Computed values

2Ha-TaSe2, antimony-for-tantalum substitution (Sb_Ta), 1 in 8 by mBEEF (remark: doubtful: the cells may differ in a second way, such as a distortion that only some of them made, so their differences needn't come from the stated change) -> electronic DOS in a window of about ±0.4 eV centered on the Fermi energy 0.535 states/eV per atom
Al4N2PAs [P3m1, #156], selenium-for-arsenic substitution (Se_As), 1 in 4 by DFT-PBEsol -> substitution energy E_sub -0.3 eV